With DFT (PBEsol), we obtain for VAlO3 [R32] a cell parameter a of 4.918 Å, a lattice parameter c of 13.19 Å, a density of 4.542 g/cc, a mean nearest-neighbour distance of 1.915 Å, a minimum first-shell distance around V of 1.957 Å and a longest V–X distance (X = first-shell neighbor) of 2.059 Å.

Calculations on PtNiGeSi [P21/m] (+4.5% shear deformation between [001] and [010]) with DFT (PBE) yield an electronic density of states near the Fermi level (within about 0.2 eV) of 0.373 states/eV per atom, a strain energy per atom of 5.456 meV atom⁻¹ and a σ_shear of 2.601 GPa.